Calculated properties

| Compound | System | Method | Remark | Isotropic ⁶⁷Zn hyperfine coupling a [MHz] | Axial ⁶⁷Zn hyperfine coupling b (A∥ = a + 2b) [MHz] |
|---|---|---|---|---|---|
| wurtzite ZnO | (Cu_Zn–Li_Zn) defect complex, charge 0, spin 1, about Cs symmetry, nucleus: Zn with 4 O at 1.96 to 1.97 Å, 3.21 Å from the atom with the most spin, mean of 2 alike | PBEsol on HSE06 geometries | the isotropic part lacks core polarization | -4.33 | -0.56 |